{"compound": "gas-phase protolysis Ta(N(CH3)2)5 + CH3CH(CH3)OH → Ta(CH3CH(CH3)O)(N(CH3)2)4 + HN(CH3)2", "method": "ωB97X-D3(BJ)", "bond length r(Ta–N) (reactant 1, reacting bond) [Å]": 2.02, "BO_Mayer(Ta–N) of the reacting bond in reactant 1": 1.10, "Ta partial charge in the first reactant (Hirshfeld scheme) [e]": 0.73, "separation between the H and O atoms of the second reactant's reacting bond [Å]": 0.96, "H-O Mayer BO (reacting bond, reactant 2)": 0.98}
{"compound": "transition state of the gas-phase ligand exchange Ta((CH3)3CN)(N(CH3)2)3 + SiH(CH3)3 → TaH((CH3)3CN)(N(CH3)2)2 + Si(CH3)3(N(CH3)2)", "system": "reaction path with spin multiplicity 1", "method": "ωB97X-D3(BJ)", "breaking Ta–N bond length [Å]": 2.13, "order of the breaking tantalum-nitrogen bond from Mayer analysis": 0.66, "breaking Si–H bond length [Å]": 1.60, "order of the breaking silicon-hydrogen bond from Mayer analysis": 0.55, "length of the developing tantalum–hydrogen bond [Å]": 1.96, "Mayer's bond order for the nascent tantalum-hydrogen bond": 0.35}